First-principles data

crystal, symmetry, theory, remark, bulk modulus B [GPa]
CoPd2Ni9, P4/mmm, MACE-MPA-0 (machine-learned potential), -, 203
monoclinic C7H5AtO2, "P21, No. 4", rVV10, -, 16
tetragonal Pd5GeP, "P4/mmm, No. 123", PET-OMAD-S (machine-learned potential), -, 179
cubic Nb2WMo, "Fm-3m, No. 225", PBEsol, -, 244
CuPtNi2Al2, Amm2, EAM (force field), -, 114
Al6P3AsSb2, P3m1, PET-MAD-S 1.6 (machine-learned potential), -, 66
hexagonal platinum disulfide, "P63mc, No. 186", r²SCAN+rVV10, -, 51
rhombohedral NaScTe2, "R-3m, No. 166", PBEsol, -, 35
monoclinic InGa4As5, "Cm, No. 8", GFN1-xTB (tight binding), -, 59
monoclinic FeAlSi, "C2/m, No. 12", MACE-MPA-0 (machine-learned potential), -, 121
cubic perovskite TlNiF3, -, MACE-MPA-0 (machine-learned potential), not the ground state, 72
ZnGeH6, R-3, SevenNet-l3i5 (machine-learned potential), -, 25
NaRuS2, P-3m1, LDA, -, 78
rhombohedral Mo2GaC, "R-3m, No. 166", PET-MAD-S 1.6 (machine-learned potential), -, 164
tetragonal Li5PSe, "P4/mmm, No. 123", MACE-MPA-0 (machine-learned potential), -, 42
MoO2, Pa-3, r2SCAN, -, 279